{"compound": "MoW3O12", "space_group": "P4", "method": "DFT (PBEsol)", "maximum zone-centre vibrational frequency of the computational cell [cm-1]": 1049}
{"compound": "Cu2InGaSe4", "space_group": "I-42m, #121", "method": "DFT (PBEsol)", "maximum zone-centre vibrational frequency of the computational cell [cm-1]": 249.1}
{"compound": "AuAlS2", "space_group": "R-3m, #166", "method": "DFT (PBEsol)", "maximum zone-centre vibrational frequency of the computational cell [cm-1]": 472.5}
{"compound": "BiSbNb2O8", "space_group": "Cm, #8", "method": "r2SCAN meta-GGA", "maximum zone-centre vibrational frequency of the computational cell [cm-1]": 901.0}
{"compound": "Al5NAsP2Sb", "space_group": "Cm", "method": "DFT (PBEsol)", "maximum zone-centre vibrational frequency of the computational cell [cm-1]": 647.6, "mixing energy relative to Al5NAs3Sb and Al5NP3Sb in the Cm structure [meV per atom]": 5.375}
{"compound": "MgCd2ZnSe4", "space_group": "Cm, #8", "method": "N12", "maximum zone-centre vibrational frequency of the computational cell [cm-1]": 290.2}
{"compound": "CdHg3Se4", "space_group": "Cm, #8", "method": "SevenNet-0+D3(BJ) (machine-learned potential)", "maximum zone-centre vibrational frequency of the computational cell [cm-1]": 173.6, "mixing energy relative to CdSe and HgSe in the P63mc structure [meV per atom]": 5.171}
{"compound": "KLiCdO2", "space_group": "P3m1", "method": "DFT (PBEsol)", "maximum zone-centre vibrational frequency of the computational cell [cm-1]": 498.8}
{"compound": "A15 Nb3Ir", "method": "PET-OMAD-S (machine-learned potential)", "maximum zone-centre vibrational frequency of the computational cell [cm-1]": 275.7}
{"compound": "MgAl2S4", "space_group": "P-42m, #111", "method": "r2SCAN+D3(BJ)", "maximum zone-centre vibrational frequency of the computational cell [cm-1]": 496.2}
{"compound": "Zn4SeS3F4", "space_group": "P1, #1", "method": "r2SCAN meta-GGA", "maximum zone-centre vibrational frequency of the computational cell [cm-1]": 520.9, "mixing energy relative to ZnSeF and ZnSF in the C2 structure [meV per atom]": 1.981}
{"compound": "K2CaCdBi2", "space_group": "P-4m2, #115", "method": "PET-MAD-S 1.6 (machine-learned potential)", "maximum zone-centre vibrational frequency of the computational cell [cm-1]": 196.5}
{"compound": "In2Ga2As2PSb", "space_group": "Cmm2, #35", "method": "r2SCAN meta-GGA", "maximum zone-centre vibrational frequency of the computational cell [cm-1]": 306.9, "mixing energy relative to In2Ga2P3Sb and In2Ga2As3Sb in the Cmm2 structure [meV per atom]": 2.432}
{"compound": "MgY2Ni", "space_group": "Cmmm, #65", "method": "MACE-MPA-0 (machine-learned potential)", "maximum zone-centre vibrational frequency of the computational cell [cm-1]": 201.9}
{"compound": "wurtzite GaSb", "space_group": "P63mc, #186", "method": "DFT (PBEsol)", "maximum zone-centre vibrational frequency of the computational cell [cm-1]": 220.8}
{"compound": "SnSe", "space_group": "P21/m, #11", "method": "r2SCAN+rVV10", "maximum zone-centre vibrational frequency of the computational cell [cm-1]": 164.5}
{"compound": "Cs2K2BeBi2", "space_group": "R3m", "method": "HSE06 hybrid DFT", "maximum zone-centre vibrational frequency of the computational cell [cm-1]": 652.4, "mixing energy relative to Cs4BeBi2 and K4BeBi2 in the R-3m structure [meV per atom]": 16.45}
{"compound": "Y2SeSCl2", "space_group": "Pmm2, #25", "method": "MACE-MPA-0+D3(BJ) (machine-learned potential)", "maximum zone-centre vibrational frequency of the computational cell [cm-1]": 275.4, "mixing energy relative to YSCl and YSeCl in the Pmmn structure [meV per atom]": 10.87}
{"compound": "Mo3WS4Se4", "space_group": "P1, #1", "method": "PET-MAD-S 1.6+D3(BJ) (machine-learned potential)", "maximum zone-centre vibrational frequency of the computational cell [cm-1]": 412.4, "mixing energy relative to MoSSe and WSSe in the Cm structure [meV per atom]": -0.864}
{"compound": "La3YO6", "space_group": "Cm", "method": "r2SCAN meta-GGA", "maximum zone-centre vibrational frequency of the computational cell [cm-1]": 546.4, "mixing energy relative to Y2O3 and La2O3 in the C2/m structure [meV per atom]": 19.90}
{"compound": "NiAgIn2", "space_group": "P-3m1", "method": "PET-OMat-S (machine-learned potential)", "maximum zone-centre vibrational frequency of the computational cell [cm-1]": 196.0}
{"compound": "Ba2AlNbO6", "space_group": "Fm-3m", "method": "DFT-LDA", "maximum zone-centre vibrational frequency of the computational cell [cm-1]": 769.7, "νH": 0.249, "longitudinal wave speed cL in a polycrystal [km s⁻¹]": 7.117, "transverse wave speed cT in a polycrystalline solid [km s⁻¹]": 4.114, "θD^el [K]": 590.3}
{"compound": "FrMnBr3", "space_group": "P63/mmc, #194", "method": "HSE06 hybrid DFT", "remark": "not the ground state", "maximum zone-centre vibrational frequency of the computational cell [cm-1]": 219.3, "highest spin magnetic moment among all atomic sites [μ_B]": 4.660}
{"compound": "Cd4SnSiO8", "space_group": "P2/m, #10", "method": "r2SCAN meta-GGA", "maximum zone-centre vibrational frequency of the computational cell [cm-1]": 792.8}